DFT results

According to r²SCAN, a substitutional aluminum impurity at the platinum site in tetragonal Zr$_{4}$PtCu [P4/mmm] (1 in 4) has an electronic density of states near the Fermi level (within about 0.4 eV) of 0.710 states/eV per atom.
At the PBEsol level, neutral antisite scandium on the hafnium sublattice in trigonal Sc$_{3}$HfSn$_{2}$C$_{2}$ [P3m1] (32-atom cell) shows an electronic density of states near the Fermi level (within about 0.4 eV) of 0.343 states/eV per atom.
According to r²SCAN, a neutral germanium vacancy (next to 6 Co and 3 Mn) in trigonal MnCoGe [P31m] (27-atom cell) (remark: doubtful: it relaxed to a cell whose proportions differ from the given one's by over 8%) has an electronic density of states near the Fermi level (within about 0.4 eV) of 0.324 states/eV per atom, a spin polarization around the Fermi energy of -16.54 %, a total spin moment m$_{s}$ of the cell of 41.92 Bohr magnetons and a maximum site-projected spin moment of 3.707 Bohr magnetons.
At the PBEsol level, a neutral Ca vacancy (next to 3 Ca, 12 Ni and 1 Y) in Ca3YNi8 [Cm] (36-atom cell) (remark: doubtful: the average over energy may be far from the value at the Fermi level itself, and can even change the other way) shows an electronic density of states near the Fermi level (within about 0.4 eV) of 0.850 states/eV per atom.
According to r²SCAN, neutral antisite molybdenum on the hafnium sublattice in cubic Ba$_{2}$HfMoO$_{6}$ [Fm$\bar{3}$m] (40-atom cell) (remark: doubtful) has an electronic density of states near the Fermi level (within about 0.4 eV) of 0.350 states/eV per atom, a spin polarization around the Fermi energy of 51.29 %, a total spin moment m$_{s}$ of the cell of 5.864 Bohr magnetons and a maximum site-projected spin moment of 1.205 Bohr magnetons.
According to OFR2, kotulskite (PdTe) [P6$_{3}$/mmc] has an electronic density of states near the Fermi level (within about 0.4 eV) of 0.541 states/eV per atom.
According to PBEsol, Ru substituting for Rh in YRh2Zn3 [P6/mmm] (1 in 12) has an electronic density of states near the Fermi level (within about 0.4 eV) of 0.675 states/eV per atom.
According to PBEsol+D3(BJ), orthorhombic UIrSi [Pnma] has an electronic density of states near the Fermi level (within about 0.4 eV) of 1.705 states/eV per atom, a spin polarization around the Fermi energy of 42.95 % and a maximum site-projected spin moment of 0.999 Bohr magnetons.
At the GAM level, monoclinic LaAu$_{2}$ZnAl$_{2}$ [C2/m] shows an electronic density of states near the Fermi level (within about 0.4 eV) of 0.546 states/eV per atom.
According to SOGGA11, Sb substituting for As in Sr5BiAs2 [Fmmm] (1 in 8) has an electronic density of states near the Fermi level (within about 0.4 eV) of 0.302 states/eV per atom.
According to PBEsol, a substitutional nickel impurity at the silicon site (site 3 of 3) in tetragonal La$_{2}$RhPt$_{3}$Si$_{4}$ [P$\bar{4}$m2] (25% Ni) (remark: doubtful: the average over energy may be far from the value at the Fermi level itself, and can even change the other way) has an electronic density of states near the Fermi level (within about 0.4 eV) of 0.575 states/eV per atom.
At the HSE06 level, a neutral barium vacancy in trigonal BaCaZn$_{2}$Sn$_{2}$ [P$\bar{3}$m1] (24-atom cell) (remark: doubtful) shows an electronic density of states near the Fermi level (within about 0.4 eV) of 0.342 states/eV per atom.
According to HSE06, hexagonal Au$_{2}$Zn$_{3}$Sn$_{2}$ [P6$_{3}$/mmc] has an electronic density of states near the Fermi level (within about 0.4 eV) of 0.296 states/eV per atom.
At the PBEsol level, trigonal Mg$_{6}$Pd$_{2}$Zn [P$\bar{3}$m1] shows an electronic density of states near the Fermi level (within about 0.4 eV) of 0.301 states/eV per atom.
According to vdW-DF2, L12 Pt$_{3}$In has an electronic density of states near the Fermi level (within about 0.4 eV) of 0.838 states/eV per atom.
At the HSE06 level, tetragonal Hf$_{2}$AgCu [P4mm] shows an electronic density of states near the Fermi level (within about 0.4 eV) of 0.413 states/eV per atom.
At the r²SCAN level, tetragonal TaNi$_{14}$Zn [P4/mmm] shows an electronic density of states near the Fermi level (within about 0.4 eV) of 0.974 states/eV per atom, a spin polarization around the Fermi energy of -66.24 % and a maximum site-projected spin moment of 0.942 Bohr magnetons.
At the r²SCAN level, tetragonal Ni$_{2}$InO$_{4}$ [I4$_{1}$/amd] shows an electronic density of states near the Fermi level (within about 0.4 eV) of 0.353 states/eV per atom, a spin polarization around the Fermi energy of 99.17 % and a maximum site-projected spin moment of 1.310 Bohr magnetons.
At the PBEsol level, a substitutional bismuth impurity at the indium site (site 4 of 5) in monoclinic In$_{5}$Ga$_{2}$Te$_{5}$Se$_{2}$ [Cm] (1 in 15) shows an electronic density of states near the Fermi level (within about 0.4 eV) of 0.415 states/eV per atom.
According to r2SCAN+rVV10, Zr2NiAl8 [P4/mmm] has an electronic density of states near the Fermi level (within about 0.4 eV) of 0.347 states/eV per atom.
At the r2SCAN+SOC level, a substitutional gallium impurity at the zinc site in tetragonal AuCu$_{2}$Zn [P4/mmm] (1 in 8) shows an electronic density of states near the Fermi level (within about 0.4 eV) of 0.298 states/eV per atom.
According to HISS, orthorhombic YRhGe [Pnma] has an electronic density of states near the Fermi level (within about 0.4 eV) of 0.323 states/eV per atom.
At the r²SCAN level, a substitutional rhodium impurity at the iridium site in tetragonal VIr (1 in 16) shows an electronic density of states near the Fermi level (within about 0.4 eV) of 1.006 states/eV per atom.
According to r²SCAN, Mo substituting for Ta in TaPt6Ga [P4/mmm] (1 in 4) has an electronic density of states near the Fermi level (within about 0.4 eV) of 0.401 states/eV per atom, a spin polarization around the Fermi energy of 18.46 %, a total spin moment m$_{s}$ of the cell of 1.499 Bohr magnetons and a maximum site-projected spin moment of 1.129 Bohr magnetons.
At the HSE06 level, a neutral carbon interstitial in rhombohedral Zr$_{4}$NbN$_{5}$ [R$\bar{3}$m] (30-atom cell) shows an electronic density of states near the Fermi level (within about 0.4 eV) of 0.249 states/eV per atom.
According to r2SCAN+SOC, the neutral tin self-interstitial in tetragonal Ba$_{2}$AgZn$_{3}$Sn$_{4}$ [P$\bar{4}$m2] (30-atom cell) has an electronic density of states near the Fermi level (within about 0.4 eV) of 0.263 states/eV per atom.
According to r2SCAN+SOC, a neutral aluminum vacancy (site 2 of 3) in tetragonal TiRh$_{4}$Al$_{5}$ [P4/mmm] (40-atom cell) has an electronic density of states near the Fermi level (within about 0.4 eV) of 0.343 states/eV per atom.
According to r²SCAN, a substitutional iron impurity at the platinum site in orthorhombic Mn$_{3}$PtNi$_{4}$ [Cmmm] (1 in 4) has an electronic density of states near the Fermi level (within about 0.4 eV) of 0.563 states/eV per atom, a spin polarization around the Fermi energy of -38.08 %, a total spin moment m$_{s}$ of the cell of 60.46 Bohr magnetons and a maximum site-projected spin moment of 3.801 Bohr magnetons.
At the HSE06 level, Ca substituting for Mo in MoAs2 [C2/m] (16.7% Ca) shows an electronic density of states near the Fermi level (within about 0.4 eV) of 0.202 states/eV per atom.
According to r²SCAN, a substitutional silicon impurity at the aluminum site (next to 2 Al, 4 B and 8 Fe) in tetragonal Fe$_{4}$Al$_{3}$B$_{2}$ [P4/mmm] (1 in 12) has an electronic density of states near the Fermi level (within about 0.4 eV) of 0.341 states/eV per atom.
According to BEEF-vdW, a substitutional silver impurity at the platinum site in rhombohedral RuPt$_{2}$Al$_{4}$ [R$\bar{3}$m] (1 in 8) (remark: doubtful) has an electronic density of states near the Fermi level (within about 0.4 eV) of 0.223 states/eV per atom.
According to HISS, a substitutional platinum impurity at the nickel site in cubic Y$_{12}$Ni$_{6}$Sn [Im$\bar{3}$] (1 in 12) has an electronic density of states near the Fermi level (within about 0.4 eV) of 0.628 states/eV per atom.